| compound | space group | theory | B0 [GPa] | experimental value |
|---|---|---|---|---|
| Ti31N38 | P-4m2, no. 115 | r2SCAN | 100 | - |
| CuNiFeBaGe2 | P-6m2, no. 187 | r2SCAN | 83 | - |
| WTi2Zr2C5 | C2/m, no. 12 | r2SCAN | 270 | - |
| SnGa2ZnN4 | Pmn21, no. 31 | r2SCAN | 173 | - |
| CaBiMgO2(AsO4) | Pnma | r2SCAN | 81 | - |
| NaRh5P3 | P4/nmm | r2SCAN | 128 | - |
| Sc3SeS | P4/nmm, no. 129 | r²SCAN+D4 | 81 | - |
| Sn5In2Zn5N12 | Pc, no. 7 | r²SCAN+rVV10 | 153 | - |
| Ni3GeSi5 | P-3m1, no. 164 | r2SCAN | 153 | - |
| ReHfN3 | Cmcm, no. 63 | r2SCAN | 319 | - |
| CoIr2 | P63/mmc | r2SCAN | 314 | - |
| Fe2N | P-1, no. 2 | r2SCAN | 170 | Fe2N (ζ, Pbcn): bulk modulus 162 GPa |
| Cu2S | P43212 | r2SCAN | 103 | - |
| ScInS2 | P63/mmc | r2SCAN | 52 | - |
| Ga13As5O32 | P-1, no. 2 | r²SCAN+rVV10 | 193 | - |
| Hf15N16 | Im-3m, no. 229 | r²SCAN+rVV10 | 272 | - |
| Ga6Ni17O26 | P1, no. 1 | r²SCAN+U | 195 | - |
| In3Hf5 | P63/mcm, no. 193 | r2SCAN | 113 | - |
| YLu3O6 | Ia-3, no. 206 | r2SCAN | 161 | - |
| ZnRuNi6 | I41/amd, no. 141 | r2SCAN | 213 | - |
| C11b Pd2Hf | - | r2SCAN | 171 | - |
| Sr2Sb2O7 | Fd-3m | r²SCAN+rVV10 | 152 | - |
| Be2Si2C3 | I-4m2, no. 119 | r2SCAN | 220 | - |
| ZrCaN2 | C2/c, no. 15 | r2SCAN | 167 | - |